DFT results

Formula, Case, Theory, Remark, Result
"clean Si(100) (p(2×2), buckled dimers)", "one impact of a neutral 25 eV F atom, 0 K slab, normal-incidence trajectory whose line lies 1.79 Å from one Si at the top and 0.84 Å from another Si 1.4 Å under the top", r2SCAN molecular dynamics, "one trajectory, not a mean", "end-of-run kinetic energy of the non-escaping atoms at t = 581 fs 8.02 eV; final ΔE_pot (t = 581 fs) 4.93 eV; dissipated energy E_diss from damping that mimics the surrounding solid (end of run, 581 fs) 11.89 eV"
clean Mo(110), "one impact of a neutral 35 eV Ar atom, normal impact on a slab at 0 K, aimed 0.1 Å away from the topmost Mo, with a top Mo atom 0.10 Å off the incident axis and another Mo, 2.1 Å deep, 1.47 Å off it", r2SCAN molecular dynamics, "one trajectory, not a mean", "end-of-run kinetic energy of the non-escaping atoms at t = 702 fs 5.43 eV; final ΔE_pot (t = 702 fs) 6.00 eV; dissipated energy E_diss from damping that mimics the surrounding solid (end of run, 702 fs) 15.36 eV"